DFT results

Σ39 (111) twist grain boundary in fcc Al; DFT (r2SCAN); radius of the largest interstitial hole, to the nearest nucleus 2.02 Å
CaGaSn [P63/mmc], relaxed using the r2SCAN functional; hybrid DFT (HSE06); mean Fermi velocity 6.34 ×10⁵ m/s
IrAl [Pm-3m], Vac(Al); PBEsol + dilute-defect thermodynamics with r2SCAN vibrations (remark: the same calculation in r2SCAN missed its lab check on diffusion in compounds; pairs of vacancies form at almost no cost in this crystal); log10 of the equilibrium concentration per lattice site at 400 °C (stoichiometric crystal) -3.1; log10 of the equilibrium concentration per lattice site at 400 °C (0.2 at.% excess Al) -3.7; log10 of the equilibrium concentration per lattice site at 400 °C (0.2 at.% excess Ir) -2.4
4H-SiC, (Vac(Si) + F(i)) complex, 4H host, spin-1 center with charge -1 at the hexagonal silicon site, roughly Cs symmetric; DD-PBE0 on HSE06 geometries; net spin on all the C atoms 1.81 electrons; net spin on all the F atoms 0.08 electrons; net spin on all the Si atoms 0.10 electrons
the reaction Ta(NH2)I2* + H* → Ta(NH2)I* + HI* on N-terminated ε-TaN(10-11); harmonic transition-state theory on RPBE//rev-vdW-DF2 (remark: a much lower path may exist; no saddle, and the path may rise further); log10 of the forward rate constant in s⁻¹ (200 °C, per site at unit coverages) -18.3; log10 of the forward rate constant in s⁻¹ (300 °C, per site at unit coverages) -12.8; log10 of the forward rate constant in s⁻¹ (400 °C, per site at unit coverages) -8.9; log10 of the backward rate constant in s⁻¹ (300 °C, per site at unit coverages) 2.8
SiO2(101) (α-cristobalite, OSiMe3: 2.4 nm⁻², OH: 2.4 nm⁻²), surface O atom (bonded to H and Si, and to In of the adsorbate; 3.4 Å below the adsorbate-free surface's top heavy atom) beside intact adsorbed InMe3, adsorption density 0.61 nm⁻²; r2SCAN ΔSCF on r2SCAN+rVV10 geometries (remark: its lab check passed, but had no case like this; one of several forms of this termination); core-level O 1s binding energy (from the vacuum level of the adsorbate-free surface, calibrated to one measured line) 538.24 eV; core-level O 1s binding-energy shift (relative to the substrate's own line) 0.97 eV; initial-state part of the O 1s shift (relative to the substrate's own line) 0.84 eV; final-state (screening) part of the O 1s shift (relative to the substrate's own line) 0.13 eV
amorphous Si3N4 with surface densities of 4.3 NH2 and 4.3 NH per nm², reaction Mo(CO)6 → MoC6O6(NH2)* (in which the surface's Si-N bond parts, with what it took from the surface in brackets) at a full inhibitor layer of benzenethiol (bound by PhSH + NH2* → C6H5S* + NH3; 3.4 per nm²), 1.16 nm² surface unit cell, gas-phase pressure of 10 Pa; transition-state theory on optB88-vdW//r2SCAN+rVV10 (remark: not checked against measurements; its edge-sharing tetrahedra may be unusually reactive; one patch of a glass that a learned potential made; the slab has a lower form; with estimated vibrations); log10 of the net rate per site in s⁻¹, ignoring competing reactions (150 °C) -29.8; log10 of the net rate per site in s⁻¹, ignoring competing reactions (250 °C) -24.2; log10 of the net rate per site in s⁻¹, ignoring competing reactions (350 °C) -20.4
Si2N2O [Cmc21], (P(Si) + H(i)) complex, charge -1, spin 1/2, about C1 symmetry, nucleus: N with 2 Si at 1.64 to 1.65 Å, 2.76 Å from the atom with the most spin; hybrid DFT (HSE06) (remark: this charge is never the stable one); principal ¹⁴N hyperfine value (smallest in size) 15.7 MHz; principal ¹⁴N hyperfine value (middle in size) 15.8 MHz; principal ¹⁴N hyperfine value (largest in size) 24.5 MHz; core-polarization part of the isotropic ¹⁴N hyperfine coupling -2.52 MHz
CH3CHCH2(ads) → CH2CHCH2(ads) + H(ads) on CoSi2(110) with mixed Co/Si termination; RPBE//rev-vdW-DF2; activation barrier from the adsorbed reactant 1.02 eV; energy of the transition state relative to the gas-phase reactant 0.41 eV
Hf0.5Zr0.5O2:Ce (Pca2₁, Ce on 6.25% of cation sites), fully relaxed, single Hf15Zr15Ce2O64 SQS; HSE06 on r2SCAN+rVV10 geometries (remark: not checked against measurements); computed band gap (counting any defect levels) 4.00 eV
a-In-Zn-O (cation ratio In:Zn = 1:1), O atom (bonded to 1 In and 2 Zn; 2.93 Å from the defect) at an O vacancy holding one H (charge -1; as H on metal; the missing O was bonded to 2 In and 1 Zn; nearest metals In at 1.9 Å, Zn at 2.1 Å, In at 2.2 Å, In at 3.2 Å and Zn at 3.6 Å); DFT (r2SCAN) (remark: such values missed their lab check; a learned potential made the glass; the structure isn't a minimum in HSE06; it may ionize in a larger cell; metals trap two of the electrons, and in HSE06 such forms are almost never as stable as charge +1); quadrupole coupling C_Q of ¹⁷O 4.29 MHz; field-gradient asymmetry η 0.66
Al2O3 (amorphous, 7.2 surface OH per nm²), Cl atom (in CH3Cl2Si; bonded to Si; one of 2 alike) of reacted SiMeCl3 (split into CH3Cl2Si (on O) and Cl (with no bond to the surface)), adsorption density 0.90 nm⁻²; r2SCAN ΔSCF on r2SCAN+rVV10 geometries (remark: not checked against measurements; one small patch, and a learned potential made the glass; the surface is metastable, as it has a lower form; other products may be lower); core-level Cl 2p3/2 binding-energy shift (relative to Cl bonded to Si in gaseous SiMeCl3) -1.23 eV; initial-state part of the Cl 2p3/2 shift (relative to Cl bonded to Si in gaseous SiMeCl3) -0.58 eV; final-state (screening) part of the Cl 2p3/2 shift (relative to Cl bonded to Si in gaseous SiMeCl3) -0.65 eV
gas-phase dissociation Ir(CO)(PMe3) → Ir(PMe3) + CO; ωB97M-V//ωB97X-D3(BJ) (remark: not checked against measurements); bond dissociation energy at 0 K 2.25 eV
an O vacancy with added 2 H near the interface of amorphous SiO2 on amorphous InGaZnO4 (model 2), 1.8 Å into the amorphous SiO2 from interface 2; DFT (r2SCAN) (remark: one site in one model; not checked against measurements); binding energy (positive if bound) relative to 2 free H atoms (charge +2 before and after) 5.03 eV; binding energy (positive if bound) relative to 2 free H atoms (charge +1 before and after) 4.22 eV; binding energy (positive if bound) relative to 2 free H atoms (charge 0 before and after) 4.87 eV; binding energy (positive if bound) relative to 2 free H atoms (Fermi level at the CBM of amorphous InGaZnO4) 5.03 eV
gas-phase ion-pair formation e⁻ + SiMe3Et → SiMe2Et⁺ + CH3⁻ + e⁻; PBE0-D3(BJ)//ωB97X-D3(BJ) (remark: not checked against measurements); thermochemical threshold energy at 0 K 10.01 eV
H-transfer step from adsorbed CHNH to the Ni(111) surface, CHNH* → CNH* + H*; rev-vdW-DF2; C-H distance in the transition state (breaking bond) 1.35 Å; magnitude of the transition state's imaginary frequency (rigid slab) 69 cm-1; net Bader charge on the adsorbate in the transition state -0.33 e; zero-point correction to the forward barrier -0.16 eV